{"formula": "BaRh2O4", "sg": "Fd-3m, no. 227", "xc": "r2SCAN meta-GGA", "theoretical density [g/cm³]": 6.96, "decomposition energy ΔEd (compound minus competing phases) [meV per atom]": 97, "cohesive energy per atom [eV per atom]": 4.93}
{"formula": "YAu3S3", "sg": "R-3c, no. 167", "xc": "r2SCAN+rVV10", "theoretical density [g/cm³]": 8.04, "cohesive energy per atom [eV per atom]": 4.40}
{"formula": "Cu3OCl2", "sg": "C2/c, no. 15", "xc": "r2SCAN+U", "theoretical density [g/cm³]": 4.89, "DOS(EF) [per eV per atom]": 0.077}
{"formula": "CoVWN4", "sg": "Ima2, no. 46", "xc": "r2SCAN meta-GGA", "theoretical density [g/cm³]": 7.78, "decomposition energy ΔEd (compound minus competing phases) [meV per atom]": 211, "cohesive energy per atom [eV per atom]": 5.60, "DOS(EF) [per eV per atom]": 0.29}
{"formula": "YMn3AlGe", "sg": "P-6m2, no. 187", "xc": "r2SCAN meta-GGA", "theoretical density [g/cm³]": 5.52, "decomposition energy ΔEd (compound minus competing phases) [meV per atom]": 153, "cohesive energy per atom [eV per atom]": 3.87, "DOS(EF) [per eV per atom]": 0.52}
{"formula": "AlSnN", "sg": "P3m1", "xc": "r2SCAN+rVV10", "theoretical density [g/cm³]": 5.63, "decomposition energy ΔEd (compound minus competing phases) [meV per atom]": 94, "cohesive energy per atom [eV per atom]": 5.03, "DOS(EF) [per eV per atom]": 0.13}
{"formula": "Hf3Zn2", "sg": "I4/mmm, no. 139", "xc": "r2SCAN meta-GGA", "theoretical density [g/cm³]": 11.78, "decomposition energy ΔEd (compound minus competing phases) [meV per atom]": 1, "cohesive energy per atom [eV per atom]": 4.62, "DOS(EF) [per eV per atom]": 0.49}
{"formula": "Mo2O3 (molybdenum(III) oxide)", "sg": "P21/m, no. 11", "xc": "r2SCAN meta-GGA", "theoretical density [g/cm³]": 7.39, "decomposition energy ΔEd (compound minus competing phases) [meV per atom]": 162, "cohesive energy per atom [eV per atom]": 5.69, "DOS(EF) [per eV per atom]": 0.12}
{"formula": "WMo3N6", "sg": "C2/m", "xc": "r2SCAN meta-GGA", "theoretical density [g/cm³]": 8.58, "decomposition energy ΔEd (compound minus competing phases) [meV per atom]": -27, "cohesive energy per atom [eV per atom]": 5.92, "DOS(EF) [per eV per atom]": 0.04}
{"formula": "AlVO2(BO3)", "sg": "Cc", "xc": "r2SCAN+U", "theoretical density [g/cm³]": 4.02, "decomposition energy ΔEd (compound minus competing phases) [meV per atom]": 36}
{"formula": "SrSn2Se5", "sg": "C2/m", "xc": "r2SCAN meta-GGA", "theoretical density [g/cm³]": 5.15, "decomposition energy ΔEd (compound minus competing phases) [meV per atom]": 39, "cohesive energy per atom [eV per atom]": 3.49}
{"formula": "K9ZrTi8Te18", "sg": "C2, no. 5", "xc": "r2SCAN meta-GGA", "theoretical density [g/cm³]": 4.67, "decomposition energy ΔEd (compound minus competing phases) [meV per atom]": 21, "cohesive energy per atom [eV per atom]": 3.60, "DOS(EF) [per eV per atom]": 0.09}
{"formula": "W2RhZn", "sg": "P4/nmm", "xc": "r2SCAN meta-GGA", "theoretical density [g/cm³]": 15.08, "decomposition energy ΔEd (compound minus competing phases) [meV per atom]": 53, "cohesive energy per atom [eV per atom]": 5.90, "DOS(EF) [per eV per atom]": 0.48}
{"formula": "Sc2MgFeRh2", "sg": "P-3m1, no. 164", "xc": "r2SCAN meta-GGA", "theoretical density [g/cm³]": 6.45, "decomposition energy ΔEd (compound minus competing phases) [meV per atom]": 178, "cohesive energy per atom [eV per atom]": 4.76, "DOS(EF) [per eV per atom]": 0.60}
{"formula": "awaruite (FeNi3)", "xc": "r2SCAN meta-GGA", "theoretical density [g/cm³]": 8.87, "decomposition energy ΔEd (compound minus competing phases) [meV per atom]": -29, "cohesive energy per atom [eV per atom]": 4.79, "DOS(EF) [per eV per atom]": 0.61}
{"formula": "BiCuTiO4", "sg": "Pca21", "xc": "r2SCAN+rVV10", "theoretical density [g/cm³]": 6.24, "decomposition energy ΔEd (compound minus competing phases) [meV per atom]": 103, "cohesive energy per atom [eV per atom]": 5.26}
{"formula": "Fe5N", "sg": "P2/m, no. 10", "xc": "r2SCAN meta-GGA", "theoretical density [g/cm³]": 7.32, "decomposition energy ΔEd (compound minus competing phases) [meV per atom]": 16, "cohesive energy per atom [eV per atom]": 4.74, "DOS(EF) [per eV per atom]": 0.41}
{"formula": "MgZn2BeTe4", "sg": "I-4, no. 82", "xc": "r2SCAN meta-GGA", "theoretical density [g/cm³]": 4.96, "decomposition energy ΔEd (compound minus competing phases) [meV per atom]": 28, "cohesive energy per atom [eV per atom]": 2.83}
{"formula": "PtO(OH)2", "sg": "P212121, no. 19", "xc": "r2SCAN meta-GGA", "theoretical density [g/cm³]": 8.08, "decomposition energy ΔEd (compound minus competing phases) [meV per atom]": 132, "cohesive energy per atom [eV per atom]": 3.85}
{"formula": "MnFePd2", "sg": "Cmmm, no. 65", "xc": "r2SCAN meta-GGA", "theoretical density [g/cm³]": 9.41, "decomposition energy ΔEd (compound minus competing phases) [meV per atom]": 75, "cohesive energy per atom [eV per atom]": 4.29, "DOS(EF) [per eV per atom]": 0.60}
{"formula": "CSb7", "sg": "C2/m, no. 12", "xc": "r2SCAN+rVV10", "theoretical density [g/cm³]": 6.39, "decomposition energy ΔEd (compound minus competing phases) [meV per atom]": 124, "cohesive energy per atom [eV per atom]": 3.29, "DOS(EF) [per eV per atom]": 0.08}
{"formula": "CuBeO2", "sg": "Pna21, no. 33", "xc": "r2SCAN+U", "theoretical density [g/cm³]": 4.95, "decomposition energy ΔEd (compound minus competing phases) [meV per atom]": 154}
{"formula": "Mn4Ir3Ga", "sg": "I-4m2, no. 119", "xc": "r2SCAN meta-GGA", "theoretical density [g/cm³]": 12.93, "decomposition energy ΔEd (compound minus competing phases) [meV per atom]": 72, "cohesive energy per atom [eV per atom]": 5.02, "DOS(EF) [per eV per atom]": 0.38}
{"formula": "Ti2SeS2", "sg": "C2/m, no. 12", "xc": "r2SCAN+rVV10", "theoretical density [g/cm³]": 4.37, "decomposition energy ΔEd (compound minus competing phases) [meV per atom]": -6, "cohesive energy per atom [eV per atom]": 5.32, "DOS(EF) [per eV per atom]": 0.35}
{"formula": "Al2MoSe4", "sg": "P-1, no. 2", "xc": "r2SCAN+rVV10", "theoretical density [g/cm³]": 4.63, "decomposition energy ΔEd (compound minus competing phases) [meV per atom]": 30, "cohesive energy per atom [eV per atom]": 4.32, "DOS(EF) [per eV per atom]": 0.09}
{"formula": "HfTiSbSe6", "sg": "P21/m, no. 11", "xc": "r2SCAN+rVV10", "theoretical density [g/cm³]": 5.88, "decomposition energy ΔEd (compound minus competing phases) [meV per atom]": 39, "cohesive energy per atom [eV per atom]": 4.40, "DOS(EF) [per eV per atom]": 0.18}
{"formula": "NiRh4Bi5", "sg": "Cmcm, no. 63", "xc": "r2SCAN+rVV10", "theoretical density [g/cm³]": 12.05, "decomposition energy ΔEd (compound minus competing phases) [meV per atom]": 80, "cohesive energy per atom [eV per atom]": 4.20, "DOS(EF) [per eV per atom]": 0.67}
{"formula": "ThFe", "sg": "P21/m, no. 11", "xc": "GGA-PBEsol", "theoretical density [g/cm³]": 11.99, "decomposition energy ΔEd (compound minus competing phases) [meV per atom]": 50, "DOS(EF) [per eV per atom]": 0.99}
{"formula": "Sr3Sn2S7", "sg": "Pbam, no. 55", "xc": "r2SCAN+rVV10", "theoretical density [g/cm³]": 4.13, "decomposition energy ΔEd (compound minus competing phases) [meV per atom]": 15, "cohesive energy per atom [eV per atom]": 4.37, "expt.": "Sr3Sn2S7 (orthorhombic, Cmc21): density 4.31 g/cm³ (X-ray density)"}
{"formula": "Cu4CoSc2AlF24", "sg": "P2/m, no. 10", "xc": "r2SCAN+U", "theoretical density [g/cm³]": 2.80}
{"formula": "GeV2O7", "sg": "P-421m", "xc": "r2SCAN+rVV10", "theoretical density [g/cm³]": 3.39, "decomposition energy ΔEd (compound minus competing phases) [meV per atom]": 67, "cohesive energy per atom [eV per atom]": 5.64}
{"formula": "Li2NiFe2O5", "sg": "C2/m", "xc": "r2SCAN+U", "theoretical density [g/cm³]": 4.51, "decomposition energy ΔEd (compound minus competing phases) [meV per atom]": 155, "DOS(EF) [per eV per atom]": 0.20}